Calculated properties

Within DFT (r2SCAN), Ce at the La position (Ce_La) in trigonal SrLaIr (P3m1) (substitution level 1/9) is found to have an electronic density of states near the Fermi level (within about 0.4 eV) of 0.874 states/eV per atom. Within hybrid DFT (HSE06), Hg at the Au position (Hg_Au) (next to 2 In, 4 Mg and 3 Y) in monoclinic Mg2Y3Au3In (Cm) (substitution level 1/9) is found to have an electronic density of states near the Fermi level (within about 0.4 eV) of 0.517 states/eV per atom. A neutral S-on-Se antisite (site 2 of 4) in Sn4S3Se4Te (Pm) (24-atom cell) was studied in rVV10, where its electronic density of states near the Fermi level (within about 0.4 eV) equals 0.176 states/eV per atom. A neutral Te vacancy defect (Vac_Te) (site 4 of 6) in monoclinic In6GaTe6Se (Cm) (42-atom supercell) was studied in DFT (r2SCAN), where its electronic density of states near the Fermi level (within about 0.4 eV) equals 0.341 states/eV per atom. C at the B position (C_B) (6-fold site) in hexagonal IrB3 (P6_3/mmc) (substitution level 1/54) was studied in DFT (r2SCAN), where its electronic density of states near the Fermi level (within about 0.4 eV) equals 0.383 states/eV per atom. Within DFT (PBEsol), Fe2NiB2 (P4/mbm) is found to have an electronic density of states near the Fermi level (within about 0.4 eV) of 0.806 states/eV per atom, a near-E_F spin polarization of -15.90 % and a max. atomic spin moment m_s of 1.454 μ_B. Within DFT (r2SCAN), a neutral Ba vacancy in BaSrMg2Si2 (P4mm) (24-atom cell) is found to have an electronic density of states near the Fermi level (within about 0.4 eV) of 0.381 states/eV per atom. Within r2SCAN+D3(BJ), orthorhombic Nb5SeO (Cmmm) is found to have an electronic density of states near the Fermi level (within about 0.4 eV) of 0.665 states/eV per atom.